Computed values

Hf₃VS₂Se₆ (Cm), atomically thin sheet, 2L; HISS; largest spin moment on one atom 1.792 μB
calcium metavanadate (C2/m), Ge incorporated on the O sublattice (Ge_O) (site 3 of 3), 1 in every 18 substituted; PBEsol+SOC (remark: doubtful: differences from other cells or methods may come from unequal k-meshes, smearings or other settings); largest spin moment on one atom 0.941 μB
AgMnO₂(0 1 0) surface (C2/m), 8.6 Å thick layer; DFT (r2SCAN) (remark: not the ground state); largest spin moment on one atom 3.528 μB
SrCoGe2O6 (C2/c); hybrid DFT (HSE06); largest spin moment on one atom 2.719 μB
Rb₂NaRuF₆(1 1 0) surface (Fm3̄m), 6.0 Å thick layer; hybrid DFT (HSE06); largest spin moment on one atom 0.707 μB
Cu₂MoCl₆, atomically thin sheet; DFT (r2SCAN); largest spin moment on one atom 1.823 μB
nickel phosphorus triselenide (C2/m), atomically thin sheet, 1-layer-thick film; r2SCAN+rVV10 (remark: not the ground state); largest spin moment on one atom 1.367 μB
BaVF₆ (R3̄m); DFT (r2SCAN); largest spin moment on one atom 0.840 μB
Mn₂NiPtS₄O₁₆ (C2/m); LDA+U; largest spin moment on one atom 4.717 μB
SrCuO6I (P312); DFT (PBEsol); largest spin moment on one atom 0.916 μB
4Hb-TaS2 (P63/mmc), Gd substituting for Ta (site 2 of 2), 25% Gd; HSE06+D3(BJ); largest spin moment on one atom 7.004 μB
PuOF (P4/nmm), (100) surface, 5.9 Å film; DFT (PBEsol); largest spin moment on one atom 4.221 μB